Computed values

crystal  theory  remark  result
one Si atom on free-standing graphene with a divacancy  r2SCAN+rVV10  r2SCAN+rVV10 missed the one such barrier measured; only between two bound sites, not for getting free  barrier to pass through the sheet from its deepest site 5.65 eV
one Ni atom on a free-standing InSe monolayer missing one Se atom from its upper face  r2SCAN+rVV10  not checked against measurements  energy barrier for passing through the monolayer from its lowest-energy site 2.29 eV
one Ta atom on a free-standing InSe monolayer missing one Se atom from its upper face  HSE06+rVV10 on r2SCAN+rVV10 geometries  not checked against measurements; may not be converged; a lower state that displaces an atom of the sheet isn't counted  energy barrier for passing through the monolayer from its lowest-energy site 1.03 eV
Ca (single atom) / free-standing pristine 1L 1T-SnS₂  rev-vdW-DF2 on r2SCAN+rVV10 geometries  not checked against measurements  energy barrier for passing through the monolayer from its lowest-energy site 2.78 eV